We ran r²SCAN on cubic Co2MnSn(1 1 0) surface [Fm-3m, no. 225] and found that its DFT-r2SCAN adsorption energy of atomic fluorine is -1.013 eV.